Crystal  Symmetry  Method  Result
tetragonal Mg3Ag2P2S  P4/mmm, no. 123  SCAN  density of states within about 0.2 eV of the Fermi energy 0.345 states/eV per atom
tetragonal V-Mo compound VMo2  I4/mmm, no. 139  WC  density of states within about 0.2 eV of the Fermi energy 0.524 states/eV per atom; mean magnitude of the group velocity on the Fermi surface 6.665 10⁵ m/s